r2SCAN+U gives NiMnAl2O6 [R3] a formation energy from the elements of -2.51 eV/atom.

HSE06 gives TlMo2F7 [I4/mmm] a theoretical direct band gap of 3.44 eV.

In experiments on CsMnCl3 (CsMnCl3-I, rhombohedral, R-3m), the formation enthalpy is -228.8 kcal/mol (298 K, solution calorimetry). r2SCAN+rVV10 predicts that CsMnCl3 [P6_3/mmc] has a formation energy from the elements of -2.03 eV/atom.

HSE06+D3 predicts that LaBiS3 [Pnma] has a theoretical direct band gap of 2.12 eV, a theoretical density of 6.12 g cm⁻³ and a formation energy ΔEcp relative to the most competing phases of 68 meV atom⁻¹.

HSE06 predicts that NaCuO [I4/mmm] has a theoretical direct band gap of 2.82 eV.

r2SCAN gives UHf3N4 [I4/mmm] a volume of 12.3 Å³ per atom.

PBE gives CeTa2O6 [C2/m] a net magnetization of 0.10 μB/atom.

r2SCAN gives Sr4Be3Si5 [P-6m2] (spin polarization neglected) a volume of 21.8 Å³ per atom.

PBE gives LaCeAsTe [P2_1/m] a theoretical density of 6.46 g cm⁻³, a formation energy ΔEcp relative to the most competing phases of -25 meV atom⁻¹, an E_coh of 5.03 eV/atom and a density of states at the Fermi level of 1.61 per eV per atom.

r2SCAN gives Sr2CoGaO5 [Cc] a formation energy from the elements of -2.35 eV/atom.

r2SCAN+rVV10 gives Ag2MnO2 [C2/m] a theoretical density of 7.75 g cm⁻³, a formation energy ΔEcp relative to the most competing phases of 64 meV atom⁻¹, an E_coh of 4.28 eV/atom and a density of states at the Fermi level of 0.33 per eV per atom.

r2SCAN gives TlCuMn3S4 [Cmme] a largest atomic magnetic moment of 3.92 μ_B, a magnetisation μ0M of 0.00 T and an energetic preference for ferromagnetism over the lowest-lying alternative ordering of -415 meV per magnetic atom.